First-principles data

DFT (LDA) gives the CaScCu2Ge2 (11-20) surface [P-3m1, #164] (8.4 Å film) a density of states within about 0.2 eV of the Fermi level of 0.478 states/eV per atom. DFT (LDA) predicts that the Ca2PdIn (1 1 0) surface [P4/mmm, #123] (5.0 Å film) has a density of states within about 0.2 eV of the Fermi level of 0.522 states/eV per atom. DFT-HSE06 predicts that the Ag5Sn (1 0 0) surface [Cmmm, #65] (8.4 Å film) has a density of states within about 0.2 eV of the Fermi level of 0.178 states/eV per atom. DFT-PBEsol gives MnCo4Al5 [P4/mmm, #123] a density of states within about 0.2 eV of the Fermi level of 0.478 states/eV per atom, a spin polarisation near the Fermi level of -17.36 %, a shear modulus (Hill average) of 115.6 GPa, a Young's modulus (Hill average) of 286.1 GPa, an elastic constant C11 of 306.1 GPa and an elastic constant C12 of 121.9 GPa. DFT-r2SCAN predicts that the Ca3RhGa3Ge2 (10-10) surface [P-62m, #189] (11.9 Å film) has a density of states within about 0.2 eV of the Fermi level of 0.553 states/eV per atom. DFT-PBEsol gives the (100) surface of Sc3SiN [P4/mbm] (6.0 Å film) a density of states within about 0.2 eV of the Fermi level of 1.157 states/eV per atom. BEEF-vdW gives Pt4CuSn [C2/m, #12] a density of states within about 0.2 eV of the Fermi level of 0.487 states/eV per atom. rev-vdW-DF2 gives LaPt2ZnSi [P4/nmm] a density of states within about 0.2 eV of the Fermi level of 0.725 states/eV per atom. DFT-PBEsol predicts that the Ta3Mo2Fe (1 1 0) surface [P4/mmm, #123] (6.7 Å film) has a density of states within about 0.2 eV of the Fermi level of 1.099 states/eV per atom and a spin polarisation near the Fermi level of -0.07 %. DFT-PBEsol gives CaLa2Pt2 [P4/mbm, #127] a density of states within about 0.2 eV of the Fermi level of 0.789 states/eV per atom, a shear modulus (Hill average) of 19.60 GPa, a Young's modulus (Hill average) of 53.99 GPa, an elastic constant C11 of 86.84 GPa, an elastic constant C12 of 66.08 GPa and an elastic constant C13 of 62.06 GPa. DFT-PBEsol predicts that the (100) surface of YTi2Ga2 [I4/mmm] (4.0 Å film) has a density of states within about 0.2 eV of the Fermi level of 1.139 states/eV per atom, a spin polarisation near the Fermi level of 15.03 % and a largest spin moment on one atom of 0.849 μB. DFT-PBEsol gives a (10-10) slab of Rh2In2Sn (about 8 Å thick (on the ordered crystal's own axes), with Ga for the outermost In) a density of states within about 0.2 eV of the Fermi level of 0.502 states/eV per atom.